r2SCAN+rVV10 predicts that Na3Nd2PaTe6 (C2/m) (remark: 4f levels left out) has a total DOS at the Fermi energy calculated with SOC of 0.62 per eV per atom.

DFT (r2SCAN) gives Na$_3$SnSi$_3$O$_9$F (C2/m, No. 12) (temp. 600 K) a lattice thermal conductivity along the a axis within a single 100 nm grain of 1.5 W/(m·K), a single-grain lattice thermal conductivity κ$_l$ (b axis, 100 nm grain) of 1.5 W/(m·K) and a c-axis lattice thermal conductivity of a single 100 nm grain of 1.6 W/(m·K).

r2SCAN+U gives Ba$_3$Hf$_2$MoO$_9$ (C2/m, No. 12) an E$_{hull}$ of 5 meV atom⁻¹, a D$_{calc}$ of 7.82 g/cc and an E$_{form}$ (SOC) of -3.369 eV atom⁻¹.

r2SCAN+U gives MoF3 (R-3c) a one-dimensional r.m.s. amplitude of vibration of molybdenum atoms at 0 K of 0.036 angstrom and a one-dimensional r.m.s. amplitude of vibration of fluorine atoms at 0 K of 0.066 angstrom.

DFT (r2SCAN) predicts that InP$_4$N$_7$ (Pmn2$_1$, No. 31) has a largest longitudinal component of the piezoelectric stress tensor in any direction of 0.36 C/m2, a longitudinal d$_{max}$ of 1.3 pC/N, a largest shear piezoelectric strain coefficient of 2.2 pC/N, an absolute hydrostatic piezoelectric constant d$_h$ of 3.6 pC/N, a max. longitudinal piezo voltage constant g of 11.4 mV m/N and a highest thickness coupling coefficient k_t² of 0.4 %.

r2SCAN + spin-orbit coupling gives holes in stephanite (Ag$_5$SbS$_4$) (remark: The undoped crystal's own electrons and holes change the coefficient by 10 μV/K or more up to 10¹⁸ per cm³ at 900 K, and the second set's often at heavier doping and lower temperature too. Those values hang on the gap, and on giving electrons and holes the same relaxation time. r2SCAN usually makes a gap too narrow. HSE06 gives these bands a gap of 1.54 eV) a 600 K Seebeck coefficient when doped to 1e+18 carriers per cubic centimeter of 690 μV K⁻¹, a 600 K Seebeck coefficient when doped to 1e+19 carriers per cubic centimeter of 492 μV K⁻¹, a 600 K Seebeck coefficient when doped to 1e+20 carriers per cubic centimeter of 296 μV K⁻¹ and a 600 K Seebeck coefficient when doped to 1e+21 carriers per cubic centimeter of 109 μV K⁻¹.

hybrid DFT (HSE06) gives Sr2BiRhO6 (C2/m) an electronic part of the relative permittivity (ε$_{el}$) of 7.58, a refr. index of 2.75, a birefringence Δn of 0.196, a below-gap reflectance of 0.218 and an optical polarizability of 22.1 Å³ per formula unit.

HSE06 + spin-orbit coupling gives electrons in BaSr2Hf2O7 (I4/mmm) a 600 K Seebeck coefficient when doped to 1e+18 carriers per cubic centimeter of -542 μV K⁻¹, a 600 K Seebeck coefficient when doped to 1e+19 carriers per cubic centimeter of -345 μV K⁻¹, a 600 K Seebeck coefficient when doped to 1e+20 carriers per cubic centimeter of -154 μV K⁻¹ and a 600 K Seebeck coefficient when doped to 1e+21 carriers per cubic centimeter of -43 μV K⁻¹.

hybrid DFT (HSE06) gives Ca2CrO3(PO4) (Cm) an electronic part of the relative permittivity (ε$_{el}$) of 3.04, a refr. index of 1.74, a birefringence Δn of 0.042, a below-gap reflectance of 0.073 and an optical polarizability of 14.7 Å³ per formula unit.

r2SCAN + spin-orbit coupling gives LiB$_6$C (Amm2, No. 38) a Seebeck coefficient α at 900 K without doping of -288 μV K⁻¹.

DFT (r2SCAN) predicts that Ga$_4$SnS$_7$ (Pc, No. 7) (temp. 300 K) has a median free path of the heat carriers of 37 nm, a κ-weighted median phonon speed of 2.0 km s⁻¹ and a median phonon lifetime (heat-carrying modes) of 19 ps.

DFT (r2SCAN) predicts that trigonal C6Cd2N6Os (P-31m, #162) has a one-dimensional r.m.s. amplitude of vibration of cadmium atoms at 298 K of 0.105 angstrom, a one-dimensional r.m.s. amplitude of vibration of osmium atoms at 298 K of 0.086 angstrom, a one-dimensional r.m.s. amplitude of vibration of carbon atoms at 298 K of 0.105 angstrom and a one-dimensional r.m.s. amplitude of vibration of nitrogen atoms at 298 K of 0.130 angstrom.

DFT (r2SCAN) predicts that wurtzite-stannite Cu$_2$ZnSiSe$_4$ (remark: signs depend on the cell's orientation) has a lattice contribution to the linear electro-optic coefficient r$_{33}$ of -0.41 pm/V, a lattice contribution to the linear electro-optic coefficient r$_{23}$ of 0.64 pm/V, a lattice contribution to the linear electro-optic coefficient r$_{42}$ of 0.28 pm/V, a lattice contribution to the linear electro-optic coefficient r$_{51}$ of 0.34 pm/V and a lattice contribution to the linear electro-optic coefficient r$_{13}$ of 0.24 pm/V.

HSE06 + spin-orbit coupling gives electron transport in Y$_2$RhSbO$_7$ (Imma, No. 74) a 300 K Seebeck coefficient when doped to 1e+18 carriers per cubic centimeter of -446 μV K⁻¹, a 300 K Seebeck coefficient when doped to 1e+19 carriers per cubic centimeter of -252 μV K⁻¹, a 300 K Seebeck coefficient when doped to 1e+20 carriers per cubic centimeter of -97 μV K⁻¹ and a 300 K Seebeck coefficient when doped to 1e+21 carriers per cubic centimeter of -43 μV K⁻¹.

r2SCAN+rVV10 predicts that Lu$_2$MnSe$_4$ spinel (temp. 300 K) has a frequency below which phonons contribute 50% of κ$_L$ in 100 nm grains of 40 cm⁻¹ and a frequency below which phonons contribute 90% of κ$_L$ in 100 nm grains of 105 cm⁻¹.

DFT (r2SCAN) predicts that TaIr7 (Fm-3m) (at 600 K) has an ω at 50% κ$_{ph}$ accumulation of 103 cm⁻¹ and an ω at 90% κ$_{ph}$ accumulation of 142 cm⁻¹.